## La6Rh5 (space group Amm2)
r2SCAN results
incompressibility: 63 GPa

## PrPaO4 (space group Pbcm)
HSE06 results
remark: 4f levels left out
calculated E_gap: 4.59 eV

## ZnNa2SiSe3S (space group Pc, monoclinic)
HSE06 results
calculated E_gap: 3.36 eV

## Zr20Y17N40 (space group R-3m, rhombohedral)
r2SCAN results
incompressibility: 174 GPa